First-principles data

MACE-MPA-0 (machine-learned potential) predicts that intermetallic Mg<sub>6</sub>Pt<sub>2</sub>Ag in P-3m1 (remark: without LO-TO splitting) has a highest Γ-point phonon frequency of 295 cm^-1.